First-principles data

the rubidium platinum sulfide Rb2Pt3S4 (Fmmm, #69) was studied in r2SCAN+rVV10, where its computed Kane energy at the minimum direct band gap equals 0.50 eV.
Within r2SCAN+rVV10, the potassium niobium sulfide KNbS2 (P6_3/mmc, #194) is found to have a computed Kane energy at the minimum direct band gap of 3.00 eV.
Ta2ScO2N3 (Cmcm, #63) was studied in r²SCAN, where its computed Kane energy at the minimum direct band gap equals 1.67 eV.
Within r²SCAN, KICl2 (P6_3/mmc, #194) is found to have a computed Kane energy at the minimum direct band gap of 0.00 eV.
Within r²SCAN, the scandium actinium oxide ScAc3O6 (R3, #146) is found to have a computed Kane energy at the minimum direct band gap of 2.35 eV.
MoSnO3F2 (P1, #1) (gap: G0W0, wavelength: 589, thickness: 500) was studied in r²SCAN, where its computed Kane energy at the minimum direct band gap equals 0.32 eV.
Within r2SCAN+rVV10, the magnesium titanium chloride MgTiCl6 (R3, #146) is found to have a computed Kane energy at the minimum direct band gap of 0.33 eV.
the Li-V-Rh-Ga compound LiVRhGa (F-43m, #216) (gap: G0W0, wavelength: 589, thickness: 500) was studied in r2SCAN+rVV10, where its computed Kane energy at the minimum direct band gap equals 0.24 eV.
the silver gold sulfide Ag5Au3S4 (R-3m, #166) (gap: HSE06, wavelength: 800, thickness: 500) was studied in r²SCAN, where its computed Kane energy at the minimum direct band gap equals 0.00 eV.
Within r²SCAN, the mercury chloride HgCl2 (Pnma, #62) is found to have a computed Kane energy at the minimum direct band gap of 0.03 eV.
BaTeI (P2_1/c, #14) was studied in r2SCAN+rVV10, where its computed Kane energy at the minimum direct band gap equals 6.00 eV.
Within r2SCAN+rVV10, CsPt2S3 (R-3m) is found to have a computed Kane energy at the minimum direct band gap of 0.24 eV and a computed absorption onset offset E_onset − Eg of 0.07 eV.
TiOCl2 (Immm, #71) was studied in r2SCAN+D4, where its computed Kane energy at the minimum direct band gap equals 0.07 eV.
Ba15Be4O12Te7 (P-3m1) was studied in r²SCAN, where its computed Kane energy at the minimum direct band gap equals 0.09 eV.
UO2F2 (R-3m, #166) was studied in r2SCAN+rVV10, where its computed Kane energy at the minimum direct band gap equals 0.00 eV.
Within r²SCAN, GaInTeO6 (P312, #149) (gap: HSE06, wavelength: 1064, thickness: 500) is found to have a computed Kane energy at the minimum direct band gap of 1.43 eV.
Within r²SCAN, SiBr2 (Pnma, #62) is found to have a computed Kane energy at the minimum direct band gap of 1.47 eV.
RbCuTiTe3 (Pnna) (gap: HSE06, wavelength: 589, thickness: 50) was studied in r²SCAN, where its computed Kane energy at the minimum direct band gap equals 0.30 eV.
Within r2SCAN+rVV10, SnSbBr (P3m1) is found to have a computed Kane energy at the minimum direct band gap of 1.90 eV and a computed absorption onset offset E_onset − Eg of 0.20 eV.
the sodium copper sulfide NaCuS (P6_3/mmc, #194) was studied in r2SCAN+rVV10, where its computed Kane energy at the minimum direct band gap equals 3.03 eV.
Hg2Ge2O5 (C2, #5) was studied in r²SCAN, where its computed Kane energy at the minimum direct band gap equals 2.98 eV.
Within r2SCAN+rVV10, the rubidium copper tantalum selenide Rb2CuTaSe4 (Fddd, #70) is found to have a computed Kane energy at the minimum direct band gap of 0.08 eV.
Rb2Br3ClF2 (I4mm) (gap: HSE06, wavelength: 589, thickness: 500) was studied in r²SCAN, where its computed Kane energy at the minimum direct band gap equals 0.04 eV.
Ge23Si4 (Fd-3m, #227) (gap: HSE06, wavelength: 589, thickness: 500) was studied in r2SCAN+rVV10, where its computed Kane energy at the minimum direct band gap equals 0.00 eV.